a-InGaZnO (In:Ga:Zn = 10:1:1), In atom (bonded to 5 O; to 4 O without the defect; 3.19 Å from the defect) at an O vacancy (charge 0; the missing O was bonded to 3 In; nearest metals In at 1.4 Å, In at 2.1 Å, In at 2.2 Å, In at 3.2 Å and In at 3.6 Å) / HSE06 on r2SCAN geometries (remark: such values missed their lab check, which had only other elements; a learned potential made the glass) / indium-115 quadrupolar coupling C_Q: 297 MHz
clean (010)-oriented NiSi surface (Pnma convention, b shorter than a and c), W atom (bonded to 6 C) of intact adsorbed W(CO)6, θ = 0.89 nm⁻² / RPBE ΔSCF on r2SCAN+rVV10 geometries (remark: its lab check passed, but had no case like this; the thin slab distorts; the surface is metastable, as it has a lower form; its calibration, in a metal, may not carry over; a bond of the surface opens; less sure for a transition metal in a compound) / BE(W 4f7/2) relative to the Fermi edge with single-line experimental calibration: 31.23 eV
gaseous CrCl, name: chromium monochloride / ωB97X-D3(BJ) / zero-point vibrational energy (ZPVE): 0.024 eV / harm. freq.: 387 cm-1
the reaction Ru(PhEt)(chd)* + O* → Ru(cyclo[CH2CHCHCHCHCH])(PhEt)* + OH* on Ru(0001) precovered with 5.0 O per nm², 1.59 nm² cell, PhEt: ethylbenzene, chd: 1,3-cyclohexadiene / harmonic transition-state theory on RPBE//rev-vdW-DF2 (remark: may be too fast, as any rise to the separated fragments isn't counted) / log10 of the forward rate constant in s⁻¹ at 200 °C, per site at unit coverages: -3.9 / log10 of the forward rate constant in s⁻¹ at 300 °C, per site at unit coverages: -0.9 / log10 of the forward rate constant in s⁻¹ at 400 °C, per site at unit coverages: 1.3
CH₃CH₂CH₂CH₃/W(110) adsorption system / r2SCAN+rVV10//rev-vdW-DF2 (remark: the same calculation in rev-vdW-DF2 missed its lab check on binding energies) / ΔG of adsorption at 200 °C and a pressure of 10 Pa, harmonic adsorbate model: 0.52 eV / ΔG of adsorption at 300 °C and a pressure of 10 Pa, harmonic adsorbate model: 0.76 eV / ΔG of adsorption at 400 °C and a pressure of 10 Pa, harmonic adsorbate model: 0.98 eV
an isolated pair of neutral Kr and Rh atoms, lowest electronic state found, spin-unrestricted / scalar-relativistic r2SCAN / net number of unpaired electrons at 0.3 Å: 1 / net number of unpaired electrons at 0.4 Å: 1 / net number of unpaired electrons at 0.45 Å: 1 / net number of unpaired electrons at 0.5 Å: 1 / net number of unpaired electrons at 0.6 Å: 1 / net number of unpaired electrons at 0.7 Å: 1
the gas-phase ion-pair formation e⁻ + CHI → CH⁺ + I⁻ + e⁻ / CCSD(T)//ωB97X-D3(BJ) (remark: not checked against measurements; a ground state's spin is unsure; spin-contaminated) / minimum energy thermochemically required for the reaction at 0 K: 10.28 eV
Mo_i in a-SiBCN:H (8% H), averaged over cells with only the lowest-energy site of each counted / PBEsol on r2SCAN geometries (remark: not checked against measurements; the glass is a bond-switching model; the guest binds to a flaw of the glass in some cells; this method may prefer other sites) / charge-state transition level (+/0) referenced to the VBM: 0.28 eV
(101) surface of α-cristobalite SiO₂ with a single-silanol density of 4.9 nm⁻², intact adsorbed Al(NMe2)3, θ = 0.61 nm⁻² / r2SCAN on r2SCAN+rVV10 geometries (remark: at best metastable, as a reacted form is lower) / ΔE_vac (adsorbate-covered minus adsorbate-free surface): -0.43 eV
perovskite-type BaTiO₃ in which hafnium replaces 6 of the titanium atoms in 8 formula units, constant-strain, single-domain values at 0 K for one stress-free quasirandom P4mm structure, pseudocubic axes ordered a ≤ b ≤ c / r2SCAN+rVV10 with PBEsol's Born charges and ε∞ (remark: not checked against measurements; the cell is polar, so this may be a frozen ferroelectric's response) / b-axis relative permittivity between −1 and +1 MV/cm: 59.1 / electric-field-induced polarisation in the b direction under 1 MV/cm: 5.15 μC cm⁻² / energy storage density at 1 MV/cm along b: 2.48 J/cm³
Ti-doped zinc-blende Al₀.₇₅Sc₀.₂₅N (12.5% of cation sites) with 4.17% compensating cation vacancies, unstressed, disorder represented by a single Al₂₈Sc₁₂Ti₆N₄₈ quasirandom cell / r2SCAN+rVV10 (remark: not checked against measurements) / energy difference from the wurtzite phase, E − E_wurtzite: 119.2 meV per formula unit
a-InGaZnO₄ (cooling rate 270 K/ps), Zn atom (neighbours O at 1.91, 1.95, 2.03 and 2.05 Å; H at 1.79 Å; nearest metal Ga at 3.05 Å; 1.79 Å from the defect) at interstitial H (charge 0; as H on metal; nearest metals Zn at 1.8 Å, Zn at 2.0 Å, In at 2.3 Å, Ga at 2.7 Å and Ga at 3.1 Å) / LAK on r2SCAN geometries (remark: a learned potential made the glass; the isotropic part lacks core polarization; this form is never the stable one in HSE06) / a_iso(⁶⁷Zn): -63.2 MHz / principal value of A(⁶⁷Zn) with the smallest magnitude: -52.5 MHz / ⁶⁷Zn hyperfine tensor eigenvalue of second-largest magnitude: -56.9 MHz / ⁶⁷Zn hyperfine tensor eigenvalue of greatest magnitude: -80.2 MHz
step Si₃H₈* + F* → SiH₃SiH₂SiH₂* + HF* on Mo₅Si₃(110) with Si termination / harmonic transition-state theory on r2SCAN+rVV10//rev-vdW-DF2 (remark: the same calculation in rev-vdW-DF2 missed its lab check on barriers; a bond is so stretched that an adsorbate may be little more than its pieces; only an estimate, as no saddle converged; a reactant or product has no intact minimum) / log10 of the reverse reaction rate per site in s⁻¹ at unit coverages and 300 °C: 12.3
reaction NbI₅(g) + 13/2 SiH₃Cl(g) → NbSi₂(s) + 5/4 SiI₄(g) + 13/4 SiH₂Cl₂(g) + 13/2 H₂(g) / rev-vdW-DF2 (remark: this method missed its lab check, putting depositions too far uphill) / E_elec(products) − E_elec(reactants): -2.33 eV / Gibbs free energy of reaction at 200 °C and 1 bar partial pressure of each gas: -4.03 eV / Gibbs free energy of reaction at 300 °C and 1 bar partial pressure of each gas: -4.35 eV / Gibbs free energy of reaction at 400 °C and 1 bar partial pressure of each gas: -4.67 eV
acid hydrolysis of the Si–N bond in the silicon nitride cluster model Si(OH)₃-NH₂ by H₃O⁺ in aqueous solution, explicit solvation by 4 further H2O, 1 mol dm⁻³ etchant, by an associative mechanism / r2SCAN-D4/SMD//B3LYP-D4 (remark: this method missed its lab check; the change with temperature is unreliable; ωB97M-V's Si-N barriers are far below those from measured etch rates) / decadic logarithm of the Eyring–Polanyi rate per bond in s⁻¹ at 80 °C with etchant at 1 mol dm⁻³: 9.2 / decadic logarithm of the Eyring–Polanyi rate per bond in s⁻¹ at 160 °C with etchant at 1 mol dm⁻³: 9.9
Si₂N₂O (Cmc2₁, #36), Al–vacancy defect pair (AlSi–VO), charge -1, atom: N with 2 Si at 1.69 Å and 1 Al at 1.85 Å, 1.9 Å from the defect / PBEsol ΔSCF on r2SCAN geometries (remark: such values missed their lab check) / binding-energy shift of the N 1s photoemission peak from its position in the defect-free material: -1.51 eV
anatase TiO2 with 2 Lu for Ti and 1 O vacancy in 8 formula units, lowest arrangement found, stress-free, space group P1, the ideal anatase cell's axes a ≤ b / PBEsol on r2SCAN+rVV10 geometries (remark: this method missed its lab check; the anatase cell is probably only metastable; the anatase cell is partly reconstructed) / aa component of the electronic dielectric tensor: 5.36 / electronic dielectric constant ε∞ along b: 5.21 / clamped-ion dielectric constant in the c direction: 5.36
the reaction Al(iPr-amd)* → Al* + iPr-amd* on Cu(111), iPr-amd: N,N'-diisopropylacetamidinate / RPBE//rev-vdW-DF2 / Ea from the adsorbed reactant: 2.74 eV
the gas-phase dissociative electron attachment e⁻ + SiH2(NsBu2) → SiH2⁻ + NsBu2 / r2SCAN-D4//ωB97X-D3(BJ) (remark: not checked against measurements) / minimum energy thermochemically required for the reaction at 0 K: 1.59 eV
gas-phase dissociation TaEtCl3⁻ → TaEtCl2 + Cl⁻ / ωB97M-V//ωB97X-D3(BJ) (remark: not checked against measurements; a ground state's spin is unsure) / D(0 K): 2.55 eV
MeOH adsorbed on bare α-Al2O3(0001), coverage 0.73 per nm², intact / rev-vdW-DF2//r2SCAN+rVV10 / adsorption energy (negative if bound): -1.46 eV
reaction RuHF₃(g) + e⁻ → RuF₃⁺(g) + H(g) + 2e⁻ / r2SCAN-D4//ωB97X-D3(BJ) (remark: not checked against measurements; a ground state's spin is unsure) / minimum energy thermochemically required for the reaction at 0 K: 12.63 eV
Zr₅Sn₃ intermetallic (P6₃/mcm, #193), geometry optimized at the r²SCAN level / PBEsol / ballistic conductance per unit area across the (0001) plane: 0.322 ×10¹⁵ S/m² / ballistic conductance per unit area across the (101̄0) plane: 0.213 ×10¹⁵ S/m² / ballistic conductance per unit area across the (112̄0) plane: 0.216 ×10¹⁵ S/m² / ballistic conductance per unit area across the (101̄1) plane: 0.293 ×10¹⁵ S/m²
a shorted capacitor of wurtzite AlN (0001) between SrO-ended SrNbO3(001) electrodes, 8 cation planes thick, cubic perovskite SrNbO3 strained to fit the film, abrupt single-domain model / spin-polarized r2SCAN+rVV10 on geometries relaxed without spin (remark: the same calculation in HSE06 missed its lab check; the electrode is strained by up to 5.7%; an electrode reconstructed; sensitive to spin) / n-type Schottky barrier with polarisation pointing away from the interface: 3.83 eV / Φn (P pointing toward the interface): 0.46 eV / EF − EV at the interface that the polarisation points away from: 1.00 eV / hole injection barrier at the electrode to which the polarization points: 4.36 eV
gas-phase WO₂S fragmenting into WO₂ and atomic sulfur / CCSD(T)//ωB97X-D3(BJ) (remark: not checked against measurements) / bond dissociation energy at 0 K: 4.40 eV
TaNI4 adsorbed on N-terminated ε-TaN(10-11) / rev-vdW-DF2 / nearest surface N distance from adsorbate Ta: 2.06 Å / minimum Ta(ads)-Ta(surf) bond distance: 2.90 Å / nearest surface Ta distance from adsorbate I: 2.81 Å / nearest surface Ta distance from adsorbate N: 2.11 Å / max. Ta-I bond length (adsorbate): 3.17 Å / intra-adsorbate Ta–N bond length: 1.89 Å
the reaction CN* → C* + N* on Mo(321) / rev-vdW-DF2 (remark: this method missed its lab check) / Ea from the adsorbed reactant: 1.10 eV
a-InGaZnO (In:Ga:Zn = 1:2:1), O atom (neighbours Ga at 1.88 Å (which has 4 O), Ga at 1.92 Å (5 O), Zn at 2.21 Å (5 O), In at 2.31 Å (5 O); 2.72 Å from the defect) at an O vacancy holding two H (charge +1; as H2; the missing O was bonded to 2 In, 1 Ga and 1 Zn; nearest metals Zn at 2.3 Å, In at 2.3 Å, In at 2.5 Å, Ga at 2.5 Å and In at 3.3 Å) / HSE06 on r2SCAN geometries (remark: not checked against measurements; a learned potential made the glass; this form is never the stable one in HSE06) / isotropic component of the ¹⁷O hyperfine tensor: -62.2 MHz / principal value of A(¹⁷O) with the smallest magnitude: -52.5 MHz / intermediate-magnitude ¹⁷O A-tensor principal component: -53.3 MHz / principal value of A(¹⁷O) with the largest magnitude: -80.8 MHz
Al₀.₈₃Sc₀.₁₇N, layered hexagonal, buckling suppressed by constraint, Gd dopant on 2.08% of cation sites, unstressed, disorder represented by a single Al₃₉Sc₈GdN₄₈ quasirandom cell / r2SCAN+rVV10 / average AIM (Bader) charge of Al: 2.52 e / average AIM (Bader) charge of Gd: 1.84 e / average AIM (Bader) charge of Sc: 1.88 e / average AIM (Bader) charge of N: -2.40 e
gas-phase ligand exchange Ru(C2H5)Cp(CO)2 + AlI3 → RuCpI(CO)2 + Al(C2H5)I2 / ωB97M-V//ωB97X-D3(BJ) / Eckart transmission coefficient for the highest-energy transition state at 100 °C: 1 / Eckart transmission coefficient for the highest-energy transition state at 200 °C: 1 / Eckart transmission coefficient for the highest-energy transition state at 300 °C: 1 / Eckart transmission coefficient for the highest-energy transition state at 400 °C: 1
o-HfO₂ (Pca2₁, #29), oxygen divacancy (VO–VO), charge +1, spin 1/2, on the O site with 3 Hf at a mean 2.10 Å and the O site with 4 Hf at a mean 2.18 Å, about C1 symmetry, nucleus: O with 3 Hf at 2.05 to 2.13 Å, 3.22 Å from the atom with the most spin / HSE06 (remark: the electron may be partly the host's own) / principal component of A(¹⁷O) with the smallest absolute value: -3.53 MHz / principal component of A(¹⁷O) with the second-largest magnitude: -3.59 MHz / principal component of A(¹⁷O) with the largest absolute value: -14.7 MHz / core contribution to the ¹⁷O Fermi contact term: 2.80 MHz
SiF adlayer on Si-terminated MnP-type RhSi(011) (b < a < c), 1.58 nm² surface supercell / r2SCAN+rVV10//rev-vdW-DF2 (remark: not checked against measurements) / E_f/adsorbate (mean) at 0.6 per nm², gas references HF, SiH₄ and H₂: -1.86 eV / E_f/adsorbate (mean) at 2.5 per nm², gas references HF, SiH₄ and H₂: -2.16 eV / E_f/adsorbate (mean) at 5.1 per nm², gas references HF, SiH₄ and H₂: -2.06 eV / E_f/adsorbate (mean) at 7.6 per nm², gas references HF, SiH₄ and H₂: -1.88 eV / E_f/adsorbate (mean) at 10.1 per nm², gas references HF, SiH₄ and H₂: -1.69 eV